reconstructed C54 TiSi₂(001) slab with 11.5 Br per nm² adsorbed, reaction 1/2 Br2(g) → Br(surface), lateral cell area of 1.57 nm² / r2SCAN+rVV10 (remark: not checked against measurements; a rebuilt layer, which a real surface needn't reach) / mean differential reaction energy over the range from zero to this coverage: -1.84 eV / mean energy of reaction for raising the coverage from 7.7 per nm² to this value: -1.29 eV
H-capped Ge(100)-(2×1) dimer surface, one H per dimer atom, after Br substitution of 3.1 H per square nanometre, reaction H(surface) + 1/2 Br2(g) → Br(surface) + 1/2 H2(g), lateral cell area of 1.28 nm² / HSE06//r2SCAN+rVV10 (remark: r2SCAN+rVV10 missed its lab check on metals) / mean differential reaction energy over the range from zero to this coverage: -1.21 eV
initially bare amorphous Al2O3, after replacing 2.7 O per nm² by 2 Br each, reaction O(surface) + Br2(g) → 2 Br(surface) + 1/2 O2(g), 1.11 nm² cell / rev-vdW-DF2//r2SCAN+rVV10 (remark: not checked against measurements; a rebuilt layer, which a real surface needn't reach; one patch of a glass that a learned potential made) / mean differential reaction energy over the range from zero to this coverage: 0.26 eV
NiSi(010) (Pnma, b < a and b < c) with 10.6 S atoms per nm² adsorbed on the clean surface, reaction 1/2 S2(g) → S(surface), lateral cell area of 1.13 nm² / r2SCAN+rVV10 (remark: not checked against measurements; a rebuilt layer, which a real surface needn't reach; the starting surface has a lower form) / mean differential reaction energy over the range from zero to this coverage: -2.04 eV / mean energy of reaction for raising the coverage from 7.1 per nm² to this value: -1.09 eV
hydroxylated tetragonal SrTiO₃(001) surface with SrO termination in reconstructed form, carrying OH that bridge two Sr and lattice OH, after 1.7 HCl per nm² have adsorbed, reaction HCl(g) → HCl(surface, split or whole), lateral cell area of 1.21 nm² / HSE06//r2SCAN+rVV10 (remark: not checked against measurements; a rebuilt layer, which a real surface needn't reach) / mean differential reaction energy over the range from zero to this coverage: -1.85 eV / mean energy of reaction for raising the coverage from 0.8 per nm² to this value: -1.82 eV
initially clean ZrN(100) after adsorption of 4.8 S atoms per nm², reaction 1/2 S2(g) → S(surface), lateral cell area of 0.84 nm² / r2SCAN+rVV10 (remark: not checked against measurements; a rebuilt layer, which a real surface needn't reach) / mean differential reaction energy over the range from zero to this coverage: -2.49 eV / mean energy of reaction for raising the coverage from 2.4 per nm² to this value: -2.44 eV
Cl-substituted H/4H-SiC(0001) (one H atop each outermost Si, 6.1 H per nm² replaced), reaction H(surface) + HCl(g) → Cl(surface) + H2(g), lateral cell area of 0.98 nm² / rev-vdW-DF2//r2SCAN+rVV10 (remark: r2SCAN+rVV10 missed its lab check on metals; on the hexagonally stacked one of this polytype's two terraces) / mean differential reaction energy over the range from zero to this coverage: -0.82 eV / mean energy of reaction for raising the coverage from 3.1 per nm² to this value: -0.71 eV
initially unpassivated iridium (100) surface with chlorine adsorbed to an areal density of 10.2 atoms/nm², reaction 1/2 Cl2(g) → Cl(surface), lateral cell area of 1.18 nm² / RPBE//r2SCAN+rVV10 (remark: r2SCAN+rVV10 missed its lab check) / mean differential reaction energy over the range from zero to this coverage: -1.14 eV / mean energy of reaction for raising the coverage from 6.8 per nm² to this value: -0.34 eV
initially bare GaN(101̄0) surface at HBr coverage of 4.1 nm⁻², reaction HBr(g) → HBr(surface, split or whole), lateral cell area of 0.99 nm² / r2SCAN+rVV10 (remark: not checked against measurements) / mean differential reaction energy over the range from zero to this coverage: -3.38 eV / mean energy of reaction for raising the coverage from 3.0 per nm² to this value: -3.45 eV
Si–Co–Si-terminated CoSi₂(111) dosed from the pristine state to 16.4 adsorbed O per nm², reaction O(g) → O(surface), lateral cell area of 1.10 nm² / rev-vdW-DF2//r2SCAN+rVV10 (remark: not checked against measurements; a rebuilt layer, which a real surface needn't reach; the slab may be too thin) / mean differential reaction energy over the range from zero to this coverage: -7.08 eV
initially unpassivated gold (100) surface with sulfur adsorbed to an areal density of 8.9 atoms/nm², reaction S(g) → S(surface), lateral cell area of 1.34 nm² / r2SCAN+rVV10 (remark: this method missed its lab check; a rebuilt layer, which a real surface needn't reach) / mean differential reaction energy over the range from zero to this coverage: -3.48 eV
hexagonal La₂O₃(0001) with 5.8 HCl nm⁻² adsorbed on the initially clean surface, reaction HCl(g) → HCl(surface, split or whole), lateral cell area of 1.20 nm² / HSE06//r2SCAN+rVV10 (remark: not checked against measurements; a rebuilt layer, which a real surface needn't reach) / mean differential reaction energy over the range from zero to this coverage: -1.99 eV / mean energy of reaction for raising the coverage from 3.3 per nm² to this value: -1.77 eV
initially bare W(100), after adsorbing 7.5 F per nm², reaction F(g) → F(surface), 0.80 nm² cell / rev-vdW-DF2//r2SCAN+rVV10 (remark: r2SCAN+rVV10 missed its lab check; r2SCAN+rVV10's magnetism here may be an artefact) / mean differential reaction energy over the range from zero to this coverage: -5.68 eV
initially bare rutile GeO2(110), after replacing 2.8 O per nm² by 2 Cl each, reaction O(surface) + 2 HCl(g) → 2 Cl(surface) + H2O(g), 1.07 nm² cell / HSE06//r2SCAN+rVV10 (remark: not checked against measurements; sensitive to the slab's thickness) / mean differential reaction energy over the range from zero to this coverage: -0.77 eV / mean energy of reaction for raising the coverage from 1.9 per nm² to this value: -0.50 eV
originally adsorbate-free Si(111) in the (2×2) adatom/rest-atom reconstruction, with 2.6 F nm⁻² added by adsorption, reaction 1/2 F2(g) → F(surface), lateral cell area of 1.53 nm² / RPBE//r2SCAN+rVV10 (remark: r2SCAN+rVV10 missed its lab check on metals; a rebuilt layer, which a real surface needn't reach) / mean differential reaction energy over the range from zero to this coverage: -4.46 eV / mean energy of reaction for raising the coverage from 1.3 per nm² to this value: -4.56 eV
initially clean InP(110) after adsorption of 12.2 I atoms per nm², reaction HI(g) → I(surface) + 1/2 H2(g), lateral cell area of 1.47 nm² / HSE06//r2SCAN+rVV10 (remark: r2SCAN+rVV10 missed its lab check on metals; a lower structure may exist; a rebuilt layer, which a real surface needn't reach) / mean differential reaction energy over the range from zero to this coverage: -0.57 eV
initially unpassivated aluminum (100) surface with iodine adsorbed to an areal density of 3.1 atoms/nm², reaction 1/2 I2(g) → I(surface), lateral cell area of 1.27 nm² / RPBE//r2SCAN+rVV10 (remark: r2SCAN+rVV10 missed its lab check; a rebuilt layer, which a real surface needn't reach) / mean differential reaction energy over the range from zero to this coverage: -1.13 eV / mean energy of reaction for raising the coverage from 0.8 per nm² to this value: -1.18 eV
initially unpassivated silver (111) surface with fluorine adsorbed to an areal density of 4.6 atoms/nm², reaction HF(g) → F(surface) + 1/2 H2(g), lateral cell area of 0.86 nm² / rev-vdW-DF2//r2SCAN+rVV10 (remark: r2SCAN+rVV10 missed its lab check) / mean differential reaction energy over the range from zero to this coverage: 0.19 eV
initially unpassivated ruthenium (101̄0) surface with fluorine adsorbed to an areal density of 1.1 atoms/nm², reaction HF(g) → F(surface) + 1/2 H2(g), lateral cell area of 0.92 nm² / r2SCAN+rVV10 (remark: this method missed its lab check; r2SCAN+rVV10's magnetism here may be an artefact) / mean differential reaction energy over the range from zero to this coverage: -0.75 eV
initially bare Si0.5Ge0.5(100), with buckled dimers (p(2×2)), after adsorbing 3.3 Cl per nm², reaction 1/2 Cl2(g) → Cl(surface), 1.23 nm² cell / RPBE//r2SCAN+rVV10 (remark: r2SCAN+rVV10 missed its lab check on metals; one random arrangement of the alloy) / mean differential reaction energy over the range from zero to this coverage: -2.16 eV / mean energy of reaction for raising the coverage from 1.6 per nm² to this value: -2.22 eV
rearranged, otherwise bare β-Si₃N₄(0001) slab with Cl adatoms at an areal density of 5.3 nm⁻², reaction Cl(g) → Cl(surface), lateral cell area of 1.50 nm² / rev-vdW-DF2//r2SCAN+rVV10 (remark: not checked against measurements; a rebuilt layer, which a real surface needn't reach; its edge-sharing tetrahedra may be unusually reactive) / mean differential reaction energy over the range from zero to this coverage: -3.59 eV
diamond(111), with one H on each top C atom, after adsorbing 2.3 HF per nm², reaction HF(g) → HF(surface, split or whole), 0.88 nm² cell / RPBE//r2SCAN+rVV10 (remark: r2SCAN+rVV10 missed its lab check on metals; a rebuilt layer, which a real surface needn't reach) / mean differential reaction energy over the range from zero to this coverage: 1.40 eV / mean energy of reaction for raising the coverage from 1.1 per nm² to this value: -0.18 eV
reorganized amorphous SiO₂ surface with OH termination after HCl adsorption to a coverage of 1.4 nm⁻², reaction HCl(g) → HCl(surface, split or whole), lateral cell area of 1.45 nm² / r2SCAN+rVV10 (remark: not checked against measurements; a rebuilt layer, which a real surface needn't reach; one patch of a glass that a learned potential made) / mean energy of reaction for raising the coverage from 0.7 per nm² to this value: -0.70 eV
initially clean GaAs(110) after adsorption of 0.7 O atoms per nm², reaction H2O(g) → O(surface) + H2(g), lateral cell area of 1.35 nm² / (RPA+rSE)@PBEsol//r2SCAN+rVV10 (remark: r2SCAN+rVV10 missed its lab check on metals; a rebuilt layer, which a real surface needn't reach) / mean differential reaction energy over the range from zero to this coverage: 0.30 eV